Calculations on Cr3Pd [Pm-3n] with GGA-PBEsol yield a density of states within about 0.4 eV of the Fermi level of 1.362 states/eV per atom, a shear modulus (Hill average) of 65.29 GPa, a Young's modulus (Hill average) of 180.7 GPa, an elastic constant C11 of 422.3 GPa, an elastic constant C12 of 178.4 GPa and an elastic constant C44 of 41.81 GPa.